Density, by material and method

ferroelectric LiNbO3 (R3c). Calculations give 4.68 g/cm³ with r²SCANh, 4.64 g/cm³ with r2SCAN meta-GGA, 4.83 g/cm³ with DFT-LDA, 4.7 g/cm³ with r²SCAN+rVV10, 4.66 g/cm³ with HSE06 hybrid DFT, 4.67 g/cm³ with PBE0, 4.517 g/cm³ with DFT (PBE) and 4.673 g/cm³ with DFT (PBEsol). Experiment gives 4.65 g/cm³ (single crystal, 298 K) and 4.64 g/cm³ (trigonal, X-ray density).

PbCl2-type EuCl2. Calculations give 5.03 g/cm³ with r²SCAN+rVV10, 5.174 g/cm³ with DFT (PBEsol), 4.73 g/cm³ with DFT (PBE) and 4.9 g/cm³ with r2SCAN meta-GGA. Experiment gives 4.86 g/cm³ (orthorhombic) and 4.9 g/cm³ (PbCl2 type, 298 K, X-ray diffraction).

perovskite SrSnO3 (Pnma). Calculations give 6.52 g/cm³ with r²SCAN0, 6.37 g/cm³ with r2SCAN meta-GGA, 6.41 g/cm³ with HSE06 hybrid DFT, 6.357 g/cm³ with DFT (PBEsol), 6.127 g/cm³ with DFT (PBE), 6.43 g/cm³ with r²SCAN+rVV10 and 6.43 g/cm³ with r²SCANh. In the lab it is 6.434 g/cm³ (perovskite, from unit-cell volume) and 6.56 g/cm³ (orthorhombic, powder, X-ray density).

CeMg2 Laves phase. Calculations give 4.086 g/cm³ with DFT (PBEsol). In the lab it is 3.907 g/cm³.

Mn3Si (Fm-3m). Calculations give 7.13 g/cm³ with DFT (PBE) and 7.12 g/cm³ with r2SCAN meta-GGA. Experiment gives 6.6 g/cm³ (cubic, theoretical density).

GdNi (Cmcm). Calculations give 8.684 g/cm³ with DFT (PBE) and 8.81 g/cm³ with r2SCAN meta-GGA. In the lab it is 8705 kg/m³, or 8.705 g/cm³ (CrB type, polycrystal).

Ca3Fe2Si3O12 (Ia-3d). Calculations give 3.87 g/cm³ with r²SCAN+U+rVV10, 3.85 g/cm³ with r2SCAN meta-GGA and 3.84 g/cm³ with r²SCAN+U. Experiment gives 3.8 g/cm³ (andradite, specific gravity), 3.86 g/cm³ (andradite garnet) and 3.9 g/cm³ (andradite).

Tb2O2S (P-3m1). Calculations give 7.61 g/cm³ with r2SCAN meta-GGA, 7.68 g/cm³ with r²SCAN+rVV10 and 7.894 g/cm³ with DFT (PBEsol). Experiment gives 7.56 g/cm³ (X-ray) and 7.66 g/cm³ (hexagonal).

monoclinic GeAs. Calculations give 5.28 g/cm³ with HSEsol, 5.222 g/cm³ with r²SCAN+D3(BJ), 5.19 g/cm³ with r²SCAN+rVV10, 5.23 g/cm³ with optB86b-vdW, 5.17 g/cm³ with rev-vdW-DF2 and 5.14 g/cm³ with r²SCAN+D4. Measurements give 5.37 g/cm³ (SiAs type, directly measured density).

LiGaSe2 (Pna21). Calculations give 4.15 g/cm³ with HSE06 hybrid DFT, 4.04 g/cm³ with DFT (PBE), 4.15 g/cm³ with r2SCAN meta-GGA and 4.22 g/cm³ with r²SCAN+rVV10. In the lab it is 4.24 g/cm³ (single crystal, calculated from X-ray cell).

cubic HfP2O7 (Pa-3). Calculations give 3.91 g/cm³ with r2SCAN meta-GGA. Experiment gives 4.278 g/cm³ (X-ray).

γ-InSe. Calculations give 5.23 g/cm³ with r2SCAN meta-GGA, 5.39 g/cm³ with rev-vdW-DF2, 5.488 g/cm³ with PBE+D3(BJ), 5.42 g/cm³ with optB86b-vdW, 5.45 g/cm³ with vdW-DF3-opt2, 5.47 g/cm³ with r²SCAN+rVV10, 5.344 g/cm³ with HSE06+D3 and 5.442 g/cm³ with r²SCAN+D3(BJ). Experiment gives 5.59 g/cm³ (rhombohedral).

LuAlO3 perovskite. Calculations give 8.39 g/cm³ with DFT (PBEsol), 8.43 g/cm³ with r²SCAN+D4, 8.43 g/cm³ with r²SCAN+rVV10, 8.12 g/cm³ with DFT (PBE), 8.54 g/cm³ with HSEsol, 8.37 g/cm³ with r2SCAN meta-GGA, 8.36 g/cm³ with PBE0 and 8.36 g/cm³ with HSE06 hybrid DFT. In the lab it is 8.3 g/cm³ (perovskite, single crystal, Ce-activated), 8.4 g/cm³ (298 K, Ce-activated) and 8.34 g/cm³ (perovskite, single crystal).

CdSb (Pbca). Calculations give 7.049 g/cm³ with DFT-LDA, 6.74 g/cm³ with r²SCAN+rVV10, 6.84 g/cm³ with DFT (PBEsol), 6.61 g/cm³ with r2SCAN meta-GGA and 6.422 g/cm³ with DFT (PBE). In the lab it is 6.92 g/cm³ (orthorhombic) and 6.66 g/cm³.

Tl2SnTe3 (Pnma). Calculations give 7.44 g/cm³ with r²SCAN+rVV10 and 7.11 g/cm³ with r2SCAN meta-GGA. Measurements give 7.53 g/cm³ (orthorhombic, directly measured) and 7.6 g/cm³ (orthorhombic, calculated from lattice parameters, X-ray density).

orthorhombic perovskite YScO3. Calculations give 4.97 g/cm³ with r²SCAN+U+rVV10, 4.994 g/cm³ with DFT (PBEsol), 4.826 g/cm³ with DFT (PBE), 4.93 g/cm³ with r2SCAN meta-GGA, 4.95 g/cm³ with HSE06 hybrid DFT, 4.95 g/cm³ with PBE0, 4.97 g/cm³ with r²SCAN+rVV10 and 4.96 g/cm³ with r²SCANh. In the lab it is 4.931 g/cm³ (perovskite, from unit-cell volume).